Simulation summary

Calculations on Sr2MgGa2 (P4/mbm, #127) with r2SCAN yield a d_NN(Ga–Ga) of 2.57 Å, a Mg–Ga nearest-neighbor distance of 3.13 Å and a Sr–Ga nearest-neighbor distance of 3.31 Å.

With r2SCAN, we obtain for Rb3NbF6 (P-1) a Nb–F nearest-neighbor distance of 2.07 Å and a Rb–F nearest-neighbor distance of 2.69 Å.

With r2SCAN, we obtain for La4MgSn12 (Im-3m, #229) a Mg–Sn nearest-neighbor distance of 2.86 Å, a d_NN(Sn–Sn) of 3.18 Å and a La–Sn nearest-neighbor distance of 3.46 Å.

Calculations on Cr2Co5Ni4 (C2/m) with r2SCAN yield a d_NN(Co–Co) of 2.44 Å, a Co–Ni nearest-neighbor distance of 2.44 Å, a d_NN(Ni–Ni) of 2.44 Å and a Cr–Ni nearest-neighbor distance of 2.49 Å.

With r2SCAN, we obtain for BaBePH (P3m1, #156) a Be–H nearest-neighbor distance of 1.45 Å, a Be–P nearest-neighbor distance of 2.35 Å and a Ba–H nearest-neighbor distance of 2.45 Å.

Calculations on Ba6SrCa8 (R-3, #148) with r2SCAN yield a d_NN(Ca–Ca) of 3.73 Å, a d_NN(Ba–Ba) of 3.97 Å and a Ba–Sr nearest-neighbor distance of 4.12 Å.

Calculations on La4SnBiO (Cmcm, #63) with r²SCAN+rVV10 yield a La–O nearest-neighbor distance of 2.37 Å, a La–Sn nearest-neighbor distance of 3.30 Å and a La–Bi nearest-neighbor distance of 3.40 Å.

Calculations on Pd9GaSn2 (P4/mmm, #123) with r2SCAN yield a Pd–Ga nearest-neighbor distance of 2.74 Å, a d_NN(Pd–Pd) of 2.74 Å and a Pd–Sn nearest-neighbor distance of 2.81 Å.

Calculations on PrZnSbO (P4/nmm, #129) with r2SCAN yield a Pr–O nearest-neighbor distance of 2.39 Å and a Zn–Sb nearest-neighbor distance of 2.71 Å.

With r2SCAN, we obtain for CaAgBiS3 (P2_1/m, #11) an Ag–S nearest-neighbor distance of 2.58 Å, a Bi–S nearest-neighbor distance of 2.73 Å and a Ca–S nearest-neighbor distance of 2.93 Å.

Calculations on ZnZr4N2S (P-6m2, #187) with r2SCAN yield a Zr–N nearest-neighbor distance of 2.25 Å, a Zr–S nearest-neighbor distance of 2.64 Å and a Zn–Zr nearest-neighbor distance of 2.93 Å.

Calculations on NbRh4Zn3 (P4/mmm, #123) with r2SCAN yield a Rh–Zn nearest-neighbor distance of 2.61 Å and a Nb–Rh nearest-neighbor distance of 2.64 Å.

With r²SCAN+rVV10, we obtain for RbGdTeSe (R3m, #160) a Gd–Se nearest-neighbor distance of 2.93 Å, a Gd–Te nearest-neighbor distance of 3.10 Å and a Rb–Se nearest-neighbor distance of 3.45 Å.

Calculations on KAuAt4O12 (C2, #5) with r2SCAN yield an At–O nearest-neighbor distance of 1.92 Å, an Au–O nearest-neighbor distance of 1.98 Å and a K–O nearest-neighbor distance of 2.65 Å.

Calculations on Hf2ZrFe9 (R-3m, #166) with r2SCAN yield a d_NN(Fe–Fe) of 2.44 Å, a Hf–Fe nearest-neighbor distance of 2.84 Å and a Zr–Fe nearest-neighbor distance of 2.86 Å.

With r²SCAN+rVV10, we obtain for La5Si2Te2 (Cmce) a d_NN(Si–Si) of 2.55 Å, a La–Si nearest-neighbor distance of 3.15 Å and a La–Te nearest-neighbor distance of 3.30 Å.

Calculations on Rb2MnTeO6 (P-31c) with r²SCAN+U yield a Mn–O nearest-neighbor distance of 1.93 Å, a Te–O nearest-neighbor distance of 1.95 Å and a Rb–O nearest-neighbor distance of 2.65 Å.

With r2SCAN, we obtain for Zr3Ir2Zn3 (P-62m, #189) a Zr–Ir nearest-neighbor distance of 2.71 Å and a d_NN(Zn–Zn) of 2.74 Å.

With r²SCAN+rVV10, we obtain for NaAcSiSe4 (P2_1/m, #11) a Si–Se nearest-neighbor distance of 2.23 Å, a Na–Se nearest-neighbor distance of 3.07 Å and an Ac–Se nearest-neighbor distance of 3.08 Å.

With r2SCAN, we obtain for Np2Rh2In (P4/mbm, #127) a Np–Rh nearest-neighbor distance of 2.81 Å and a Rh–In nearest-neighbor distance of 2.92 Å.

Calculations on GeSi15 (P1, #1) with r2SCAN yield a d_NN(Si–Si) of 2.35 Å and a Ge–Si nearest-neighbor distance of 2.39 Å.

Calculations on BaSrSi (Pnma) with r2SCAN yield a Sr–Si nearest-neighbor distance of 3.23 Å and a Ba–Si nearest-neighbor distance of 3.28 Å.

Calculations on Ca2Zn3Si (Fmmm, #69) with r2SCAN yield a Zn–Si nearest-neighbor distance of 2.48 Å and a Ca–Zn nearest-neighbor distance of 3.13 Å.

With r2SCAN, we obtain for La2Al17 (R-3m, #166) a d_NN(Al–Al) of 2.66 Å and a La–Al nearest-neighbor distance of 3.30 Å.